Calculated properties

Formula & Case & Method & Remark & 0 K thermochemical threshold energy [eV] \\
\hline
SrH(g) + e⁻ → Sr(g) + H⁻(g) & - & r²SCAN-D4//ωB97X-D3(BJ) & not checked against measurements & 1.33 \\
the gas-phase ion-pair formation e⁻ + WF4Cl2 → WF3Cl2⁺ + F⁻ + e⁻ & - & PBE0-D3(BJ)//ωB97X-D3(BJ) & not checked against measurements & 9.80 \\
gas-phase ion-pair formation e⁻ + PhNMe2 → Ph⁺ + NMe2⁻ + e⁻ & parent molecule: N,N-dimethylaniline & B2GP-PLYP-D3(BJ)//ωB97X-D3(BJ) & not checked against measurements & 11.69 \\
gas-phase dissociative electron attachment e⁻ + MeOCH2CH2OMe → CH3OCH2CH2O + CH3⁻ & parent molecule: 1,2-dimethoxyethane & CCSD(T)//ωB97X-D3(BJ) & not checked against measurements & 3.46 \\
gas-phase dissociative ionization e⁻ + GaMe3(OH2) → GaMe3 + H2O⁺ + 2 e⁻ & - & CCSD(T)//ωB97X-D3(BJ) & not checked against measurements & 12.93 \\
process SbOBr2(g) + e⁻ → SbOBr(g) + Br⁺(g) + 2e⁻ & - & r²SCAN-D4//ωB97X-D3(BJ) & not checked against measurements & 13.20 \\
electron-impact dissociative attachment of BHBr2 gas forming BHBr and Br⁻ & - & CCSD(T)//ωB97X-D3(BJ) & not checked against measurements & 1.09 \\
the gas-phase dissociative electron attachment e⁻ + SnF3(OH) → SnF3 + OH⁻ & - & B2GP-PLYP-D3(BJ)//ωB97X-D3(BJ) & not checked against measurements & 1.88 \\
electron-impact dissociative attachment of LaCl3(AsH3) gas forming LaCl2(AsH3) and Cl⁻ & - & B2GP-PLYP-D3(BJ)//ωB97X-D3(BJ) & not checked against measurements & 2.08 \\
the gas-phase dissociative ionization e⁻ + AlCl2(PH3) → AlCl2 + PH3⁺ + 2 e⁻ & - & r²SCAN-D4//ωB97X-D3(BJ) & not checked against measurements & 10.27 \\
gas-phase ion-pair dissociation e⁻ + SOCl → SCl⁺ + O⁻ + e⁻ & - & ωB97M-V//ωB97X-D3(BJ) & not checked against measurements & 12.88 \\
the gas-phase ion-pair formation e⁻ + GeCl2Br → GeCl2⁺ + Br⁻ + e⁻ & - & CCSD(T)//ωB97X-D3(BJ) & not checked against measurements & 8.22 \\
the gas-phase dissociative electron attachment e⁻ + SbOBr3 → SbOBr2 + Br⁻ & - & CCSD(T)//ωB97X-D3(BJ) & not checked against measurements & -0.93 \\
gas-phase dissociative ionization e⁻ + nPrNH2 → CH3CH2CHNH2⁺ + H + 2 e⁻ & parent molecule: propylamine & PBE0-D3(BJ)//ωB97X-D3(BJ) & - & 9.29 \\
electron-impact dissociative attachment of POCl2 gas forming POCl and Cl⁻ & - & ωB97M-V//ωB97X-D3(BJ) & not checked against measurements & -2.02 \\
the gas-phase dissociative ionization e⁻ + MoOCl(NEt2) → MoOCl⁺ + NEt2 + 2 e⁻ & - & ωB97M-V//ωB97X-D3(BJ) & not checked against measurements; a ground state's spin is unsure & 11.59 \\
e + IrH(CO)4 → H + Ir(CO)4+ + 2e (dissociative ionization, gas phase) & - & PBE0-D3(BJ)//ωB97X-D3(BJ) & not checked against measurements & 9.99 \\
gas-phase negative ion formation via e⁻ + CH3Br → CH3⁻ + Br & - & PBE0-D3(BJ)//ωB97X-D3(BJ) & not checked against measurements & 3.02 \\
gas-phase ion-pair dissociation e⁻ + AuCl(CO) → Au(CO)⁺ + Cl⁻ + e⁻ & - & B2GP-PLYP-D3(BJ)//ωB97X-D3(BJ) & not checked against measurements & 8.69 \\
the gas-phase dissociative electron attachment e⁻ + Rh(NH2)3 → Rh(NH2)2⁻ + NH2 & - & r²SCAN-D4//ωB97X-D3(BJ) & not checked against measurements; a ground state's spin is unsure & 1.88 \\
e + CClBr2I → Cl + CBr2I+ + 2e (dissociative ionization, gas phase) & - & PBE0-D3(BJ)//ωB97X-D3(BJ) & - & 10.47 \\
the gas-phase dissociative ionization e⁻ + GaH3(OMe2) → GaH2(OMe2) + H⁺ + 2 e⁻ & - & CCSD(T)//ωB97X-D3(BJ) & not checked against measurements & 17.16 \\
e + OsI4 → I + OsI3+ + 2e (dissociative ionization, gas phase) & - & CCSD(T)//ωB97X-D3(BJ) & not checked against measurements & 9.97 \\
process B(CF3)Cl2(g) + e⁻ → B(CF3)Cl(g) + Cl⁺(g) + 2e⁻ & - & CCSD(T)//ωB97X-D3(BJ) & not checked against measurements & 18.11 \\